DFT results

| Formula | System | Theory | Remark | Result |
|---|---|---|---|---|
| monoclinic Ga₂O₃ | K incorporated on the Ga sublattice (K_Ga), Ga site, CN = 4 (O), d_avg = 1.84 Å, M = 4 μB (q = +2), 3 μB (q = +1), metastable at q = +1 | DD-r2SCAN | the same atoms are lower as another defect; the spin is unsure; the host also self-traps holes; such barriers missed their lab check, and real ones can be far lower | classical barrier for hole capture at charge state +1 (configuration-coordinate diagram) 0.01 eV; Marcus barrier for hole capture in charge state +1 0.01 eV |
| m-HfO₂ | N–Ta complex (N_O–Ta_Hf), O site with 3 Hf ligands, mean bond length 2.08 Å, net spin moment 0 μB when the charge is +2 and 1 μB when it is +1 | r²SCAN | one charge is never the lowest (negative U); the carrier changes its orbital on the way; one vibration describes it poorly; from an extrapolated curve; such barriers missed their lab check, and real ones can be far lower | ΔE_b for electron capture, q = +2 (classical, from potential energy curves along the configuration coordinate) 0.00 eV |